Simulation summary

Task: estimate the HSE06 result for ordered Ga$_{0.75}$Al$_{0.25}$P$_{0.25}$Sb$_{0.75}$ (space group #160) (ε$_{biax}$ = +0.5% in the (0001) plane).
Answer: density of states within about 0.2 eV of the Fermi level 0.020 states/eV per atom

Task: estimate the r²SCAN result for ordered InAl$_{0.5}$Ga$_{0.5}$Se$_3$ (space group #1) (ε_[001] = +1.5%, uniaxial).
Answer: electron effective mass 0.19 m_e

Task: estimate the SCAN result for Pd$_5$AuIn$_4$ (space group #123) (ε$_{biax}$ = +3% in the (100) plane).
Answer: density of states within about 0.2 eV of the Fermi level 0.333 states/eV per atom

Q: What does PBEsol give for SrCo2NiF8 (space group P2/m) (remark: not the ground state)?
A: The lowest optical phonon at the zone centre (negative if imaginary) is 34.14 cm⁻¹.

Q: What does PBEsol give for Ti$_6$RhCu (space group #139)?
A: The computed band gap is 0.0 eV.

Task: estimate the PBEsol result for ordered Mg$_{0.5}$Cd$_{0.5}$CoNiIn (space group #115) (under 4 GPa pressure).
Answer: change in volume -2.794 %

Q: What does r²SCAN give for ordered Hf$_{0.5}$Zr$_{0.5}$Nb$_3$N$_4$ (space group #69)?
A: The density of states within about 0.4 eV of the Fermi level is 0.425 states/eV per atom.

Task: estimate the HLE16 result for ScAl$_2$N$_3$ (space group #38).
Answer: electron effective mass 0.91 m_e

Q: What does rev-vdW-DF2 give for Ge$_2$MnTe$_4$ (space group #166)?
A: The density of states within about 0.2 eV of the Fermi level is 0.550 states/eV per atom, the spin polarisation near the Fermi level is 10.98 % and the largest spin moment on one atom is 3.171 μB.

Q: What does MACE-MPA-0 (machine-learned potential) give for Zr$_4$Co (space group #72)?
A: The lowest optical phonon at the zone centre (negative if imaginary) is 31.41 cm⁻¹.

Task: estimate the PBEsol result for Zr$_3$Ga$_4$ (space group #71) (ε$_{biax}$ = +1% in the (001) plane).
Answer: volume 19 Å³/atom

Task: estimate the MGGAC result for Ti4IrCo (space group P4/mmm) (+3.6% shear strain between [100] and [001]) (remark: doubtful).
Answer: largest spin moment on one atom 1.211 μB